{"formula": "Nb2Ba3O8", "sg": "R-3m, #166", "xc": "DFT-r2SCAN", "V/N [Å^3/atom]": 21.3}